First-principles data

1. Mo3Ni2N [P4_132, #213]: r2SCAN+rVV10 E_form -0.30 eV atom⁻¹
2. Sn3Ge3Si2 [Pmm2], Ga substituting for Sn (next to 4 Si), 1 in 12: LDA (remark: doubtful: it includes the strain energy of another functional's geometry) substitution energy E_sub -0.13 eV